## Pb4Se3Te [C2/m], +1.5% biaxial strain in the (100) plane
WC results
calculated electronic band gap: 0.15 eV

## W2MoO9 [P-3m1, no. 164], [0001] axis strained uniaxially by +1.6%
HSE06@PBE results
calculated electronic band gap: 1.92 eV

## ordered Ga0.125Al0.875N [Pmm2, no. 25], +1.5% uniaxial deformation along [001], cell otherwise fixed
PBEsol results
calculated electronic band gap: 3.04 eV

## Ag3AuS2 [Ibam, no. 72]
mBJ results
calculated electronic band gap: 0.54 eV

## TaNbAsP [Cm, no. 8], -2.25% biaxial strain parallel to (010), zero out-of-plane strain
PBE results
calculated electronic band gap: 0.00 eV

## SbI3 [P-31m, no. 162]
HSE06 results
calculated electronic band gap: 2.24 eV
measured: SbI3 (R-3): band gap 2.3 eV

## YScAlInN4 [Cm], +1.2% uniaxial strain along [001]
PBE results
calculated electronic band gap: 1.47 eV

## MgSiO3 [Ibam, no. 72]
HSE06@PBE results
calculated electronic band gap: 6.04 eV
measured: MgSiO3 (enstatite, Pbca): band gap 8.8 eV (300 K, normal-incidence specular reflectance)